Sc6SnGeN [#216] by LDA (remark: doubtful: it includes the strain energy of another functional's geometry) => enthalpy of formation -1.0 eV per atom